Calculated properties

## InGeSe3 (P-31m, #162)
HSE06+D3 results
theoretical minimum direct energy gap: 1.95 eV
theoretical E_gap with SO coupling: 1.35 eV
ρ_calc: 5.81 g/cm^3
decomposition energy (negative if stable): -43 meV per atom

## Ho3GaO6 (Cmc21, #36)
HSE06 results
remark: 4f levels left out
theoretical minimum direct energy gap: 5.49 eV
theoretical E_gap with SO coupling: 5.35 eV